DFT results

Compound, Symmetry, System, Method, Remark, Result, lab value
(010) MgB₂C₂ surface, "Pnnm, orthorhombic", -, band alignment in G0W0 (on r2SCAN's bands), -, ionisation energy by G0W0 3.46 eV; electron affinity by G0W0 at the most stable face 1.11 eV, -
(110) chalcopyrite LiGaTe₂ surface, -, -, band alignment in G0W0 (on r2SCAN's bands), about 0.3 eV less on a face of like energy, ionisation energy by G0W0 6.52 eV; electron affinity by G0W0 at the most stable face 3.57 eV, -
(011̄20) ordered ZnSe₀.₈S₀.₂ surface, "R3m, rhombohedral", -, band alignment in G0W0 (on r2SCAN's bands), -, ionisation energy by G0W0 6.88 eV; electron affinity by G0W0 4.07 eV; margin for making hydrogen at pH 7 by G0W0 -0.05 eV; margin for making oxygen at pH 7 by G0W0 1.62 eV; limiting margin for splitting neutral water by G0W0 at the most stable face -0.05 eV, -
(001) PbFCl-type SrClF surface, -, atoms: as cut, band alignment in G0W0 (on r2SCAN's bands), -, ionisation energy by G0W0 9.86 eV; electron affinity by G0W0 0.62 eV, -
(100) CdSiN₂ surface, "Pna2₁, orthorhombic", -, band alignment in G0W0 (on r2SCAN's bands), -, ionisation energy by G0W0 6.56 eV; electron affinity by G0W0 3.47 eV; margin for making hydrogen at pH 7 by G0W0 0.56 eV; margin for making oxygen at pH 7 by G0W0 1.30 eV; limiting margin for splitting neutral water by G0W0 at the most stable face 0.56 eV, -
(010) Rb₂HgTe₂ surface, "Ibam, orthorhombic", -, band alignment in G0W0 (on r2SCAN's bands), -, ionisation energy by G0W0 4.86 eV; electron affinity by G0W0 at the most stable face 2.32 eV, -
(010) GaAsSe₃ surface, "Cmc2₁, orthorhombic", -, band alignment in G0W0 (on r2SCAN's bands), -, ionisation energy by G0W0 5.93 eV; electron affinity by G0W0 at the most stable face 5.08 eV, -
Pb2WO5, C2/m, (110) surface, band alignment in G0W0 (on r2SCAN's bands), about 1.0 eV more on a face of like energy, ionisation energy by G0W0 6.60 eV; electron affinity by G0W0 at the most stable face 2.05 eV, -
SbTeSe2, P1, (100) surface, band alignment in G0W0 (on r2SCAN's bands), a learned potential puts a cut that couldn't be used 0.09 J/m² lower, ionisation energy by G0W0 5.66 eV; electron affinity by G0W0 at the most stable face 5.01 eV, -
(010) Mg₂CdS₃ surface, "Fdd2, orthorhombic", -, band alignment in G0W0 (on r2SCAN's bands), -, ionisation energy by G0W0 7.87 eV; electron affinity by G0W0 3.57 eV; margin for making hydrogen at pH 7 by G0W0 0.46 eV; margin for making oxygen at pH 7 by G0W0 2.62 eV; limiting margin for splitting neutral water by G0W0 at the most stable face 0.46 eV, -
CaSnF6, Fm-3m, (100) surface, band alignment in G0W0 (on r2SCAN's bands), -, ionisation energy by G0W0 13.47 eV; electron affinity by G0W0 at the most stable face 2.43 eV, -
(101) Ag₂GaBSe₄ surface, "I4̄, tetragonal", -, band alignment in G0W0 (on r2SCAN's bands), from the mean of two faces 0.4 eV apart, ionisation energy by G0W0 6.39 eV; electron affinity by G0W0 4.33 eV, -
(112̄0) Sr₃Sc₂O₆ surface, "R3̄c, rhombohedral", -, band alignment in G0W0 (on r2SCAN's bands), -, ionisation energy by G0W0 5.17 eV; electron affinity by G0W0 at the most stable face -0.89 eV, -
(001) monoclinic ZrMo₂O₈ surface, "C2/c, monoclinic", -, band alignment in G0W0 (on r2SCAN's bands), about 0.8 eV more on a face of like energy, ionisation energy by G0W0 9.30 eV; electron affinity by G0W0 at the most stable face 4.51 eV, -
(101) weberite-type La₃TaO₇ surface, -, -, band alignment in G0W0 (on r2SCAN's bands), -, ionisation energy by G0W0 7.06 eV; electron affinity by G0W0 1.43 eV; margin for making hydrogen at pH 7 by G0W0 2.59 eV; margin for making oxygen at pH 7 by G0W0 1.80 eV; limiting margin for splitting neutral water by G0W0 at the most stable face 1.80 eV, -
(010) α′-Ga₂S₃ surface, "Cc, monoclinic", -, band alignment in G0W0 (on r2SCAN's bands), -, ionisation energy by G0W0 7.20 eV; electron affinity by G0W0 at the most stable face 3.81 eV, -
(101̄) pseudowollastonite-type SrSiO₃ surface, -, against: Si, "G₀W₀@r2SCAN, with the vacuum from r2SCAN", -, ionisation energy by G0W0 9.15 eV; electron affinity by G0W0 1.31 eV, -
chalcopyrite CdGeP2, I-42d, (110) surface, band alignment in G0W0 (on r2SCAN's bands), -, ionisation energy by G0W0 5.93 eV; electron affinity by G0W0 at the most stable face 4.21 eV, "CdGeP2 (chalcopyrite, I-42d): electron affinity = 3.98 eV"
zinc-blende GaAs, F-43m, (110) surface, band alignment in G0W0 (on r2SCAN's bands), -, ionisation energy by G0W0 5.73 eV; electron affinity by G0W0 4.18 eV, "ionisation energy = 5.4 eV (single crystal, (110) face, cleaved surface, photoelectric yield spectra), electron affinity = 4.07 eV (single crystal, (110) face, photoelectric threshold minus gap)"
NaAlH4, I41/a, (001) surface, band alignment in G0W0 (on r2SCAN's bands), -, ionisation energy by G0W0 8.46 eV; electron affinity by G0W0 at the most stable face 1.01 eV, -
(110) NaSrSnNbO₆ surface, "F4̄3m, cubic", -, band alignment in G0W0 (on r2SCAN's bands), -, ionisation energy by G0W0 8.05 eV; electron affinity by G0W0 at the most stable face 2.49 eV, -
(001) Sr₃Ga₂O₆ surface, "P2₁, monoclinic", -, band alignment in G0W0 (on r2SCAN's bands), -, ionisation energy by G0W0 6.47 eV; electron affinity by G0W0 0.86 eV, -
(201) HgAu₂Se₂ surface, "C2/m, monoclinic", -, band alignment in G0W0 (on r2SCAN's bands), the crystal distorts in a learned potential, ionisation energy by G0W0 6.28 eV; electron affinity by G0W0 at the most stable face 4.20 eV, -
(111̄) ordered CdSiAs₀.₅P₁.₅ surface, "C2, monoclinic", -, band alignment in G0W0 (on r2SCAN's bands), -, ionisation energy by G0W0 6.08 eV; electron affinity by G0W0 4.08 eV; margin for making hydrogen at pH 7 by G0W0 -0.05 eV; margin for making oxygen at pH 7 by G0W0 0.82 eV; limiting margin for splitting neutral water by G0W0 at the most stable face -0.05 eV, -